Calculated properties

CCSD(T)//ωB97X-D3(BJ) predicts that the gas-phase ion-pair formation e⁻ + COCl2 → ClCO⁺ + Cl⁻ + e⁻ (remark: not checked against measurements) has a thermochemical threshold energy at 0 K of 8.02 eV.
r2SCAN-D4//ωB97X-D3(BJ) predicts that the electron-induced loss of a singly charged chlorine cation from gas-phase CFCl$_{2}$ leaving neutral CFCl and 2 free electrons (remark: not checked against measurements) has a thermochemical threshold energy at 0 K of 15.85 eV.